r²SCAN+U+rVV10 run on Cl8CoFe2Tl (P-1) finished: Tl 6s projected DOS at the Fermi level (states/eV per Tl atom) = 0.018, Tl 6p projected DOS at the Fermi level (states/eV per Tl atom) = 0.032, Co 3d projected DOS at the Fermi level (states/eV per Co atom) = 0.036, Fe 3d projected DOS at the Fermi level (states/eV per Fe atom) = 2.92, Cl 3p projected DOS at the Fermi level (states/eV per Cl atom) = 0.21
DFT-r2SCAN run on As4Ni4V3 (Pm) finished: V 3d projected DOS at the Fermi level (states/eV per V atom) = 0.86, Ni 3d projected DOS at the Fermi level (states/eV per Ni atom) = 0.39, As 4s projected DOS at the Fermi level (states/eV per As atom) = 0.012, As 4p projected DOS at the Fermi level (states/eV per As atom) = 0.16